Calculated properties

DFT-PBEsol run on FeMnPtNi in No. 47, (001) plane strained biaxially by +1% finished: net magnetization = 0.0 Bohr magnetons per atom